First-principles data

crystal  space group  case  experiment  method  result
Ni2FeHfB2  Cmmm  -  -  r2SCAN  E_form -0.45 eV per atom
KAu2As  I41/amd  -  -  HSEsol  E_form -0.27 eV per atom
ZrMn2Si2  I4/mmm  -  -  PBE  average volume per atom 14.5 Å³ per atom
Pd6Mn6Ge5  P-62m  -  -  r2SCAN  largest atom-resolved magnetic moment 3.91 Bohr magnetons; magnetic polarization J 1.04 T; magnitude of the spin polarisation P at the Fermi energy 49 %; energy of the lowest non-ferromagnetic order relative to the ferromagnetic state 40 meV per magnetic atom
TiF2  Amm2  -  -  r2SCAN+U  largest atom-resolved magnetic moment 1.45 Bohr magnetons; magnetic polarization J 0.00 T; energy of the lowest non-ferromagnetic order relative to the ferromagnetic state -50 meV per magnetic atom
NpOs2  Fd-3m  -  -  r2SCAN  crystal density 19.03 g/cm^3; ΔE vs. competing phases 14 meV/atom; crystal binding energy relative to isolated atoms 7.05 eV per atom; total DOS at the Fermi energy 1.06 per eV per atom
KCrNbF6  I-4m2  -  -  r2SCAN+U  crystal density 3.41 g/cm^3; ΔE vs. competing phases 169 meV/atom
K4Au(N3)2Cl  P-3m1  -  -  r2SCAN+rVV10  theoretical energy gap 2.77 eV
GaOHF2  Cc  -  -  r2SCAN+rVV10  G-modulus 59 GPa; Young's modulus 142 GPa
KClO4  P41212  -  KClO4 (phase not stated): density 2.5298 g/cm³ (orthorhombic)  r2SCAN  crystal density 2.61 g/cm^3; ΔE vs. competing phases 41 meV/atom; crystal binding energy relative to isolated atoms 2.98 eV per atom
YSeO3F  P2_1/m  -  -  HSE06  theoretical energy gap 5.61 eV
NaLuSi2O8H4  C2  -  -  r2SCAN+rVV10  E_form -2.36 eV per atom
Ti2VC2  Fddd  -  -  r2SCAN  crystal density 4.96 g/cm^3; crystal binding energy relative to isolated atoms 6.66 eV per atom; total DOS at the Fermi energy 0.432 per eV per atom
OsNiTa2  P4/nmm  -  -  PBE  crystal density 16.53 g/cm^3; ΔE vs. competing phases 37 meV/atom; crystal binding energy relative to isolated atoms 7.66 eV per atom; total DOS at the Fermi energy 0.57 per eV per atom
Cr3MgO4  P-43n  -  -  HSE06  E_form -2.12 eV per atom
IrO2F2  Cc  transition: Néel  -  r2SCAN linear response, Monte Carlo  Néel point calculated by the linear-response method 106 K
MnCoF5  C2/c  -  -  r2SCAN+U  largest atom-resolved magnetic moment 4.09 Bohr magnetons; magnetic polarization J 0.13 T; energy of the lowest non-ferromagnetic order relative to the ferromagnetic state -140 meV per magnetic atom
Na2NiCoO4  P-1  -  -  r2SCAN  crystal density 4.97 g/cm^3; crystal binding energy relative to isolated atoms 4.35 eV per atom
cubic perovskite SrFeO3  Pm-3m  -  density 5.488 g/cm³ (perovskite, from unit-cell volume)  r2SCAN  crystal density 5.66 g/cm^3; ΔE vs. competing phases -24 meV/atom; crystal binding energy relative to isolated atoms 5.28 eV per atom; total DOS at the Fermi energy 0.17 per eV per atom
YLiS2  P2_12_12_1  -  -  HSE06  theoretical Eg (direct) 3.21 eV
IrBiSe  P-3m1  -  IrBiSe (pyrite type, P213): density 12.82 g/cm³ (298 K, ordered, X-ray density)  r2SCAN+rVV10  crystal density 10.67 g/cm^3; crystal binding energy relative to isolated atoms 4.29 eV per atom; total DOS at the Fermi energy 0.573 per eV per atom
CrKCl3  C2/c  -  -  r2SCAN+U  crystal density 2.66 g/cm^3
La2MgZrO6  P21/c  -  -  r2SCAN  total magnetic moment per atom 0.00 Bohr magnetons per atom
Th3Pr5S6  R-3m  -  -  r2SCAN+rVV10  E_form -1.80 eV per atom